Simulation summary

the study of doping limits (r2SCAN, against HSE06's band edges) predicts that ZnCa2O3 in C2/c, no. 15 has an upper limit of the Fermi level under n-type doping, measured down from the CBM of 1.00 eV and a VBM-referenced Fermi energy at the hole-doping limit of 0.71 eV.